Simulation summary

Q: What does transition-state theory on optB88-vdW//r²SCAN+rVV10 give for the reaction O-H* + Ru(dmbd)(CO)3 → O-Ru(CO)3(dmbd·H)* (Ru(dmbd)(CO)3 = tricarbonyl(2,3-dimethylbutadiene)ruthenium) at a full inhibitor layer of acetic acid (bound by AcOH + OH* → C2H3O2* + H2O; 0.7 per nm²) on methyl-functionalized amorphous SiO₂ (model of SiOCH) with 2.8 Si-CH₃/nm² and 1.4 OH/nm² (in-plane cell area 1.45 nm², pressure of the gas 10 Pa) (remark: not checked against measurements; an unconfirmed saddle; one patch of a glass that a learned potential made; the slab may have a lower form; with estimated vibrations)?
A: The log10 of the rate constant of the reaction from the adsorbed state in s⁻¹ (250 °C) is -10.6.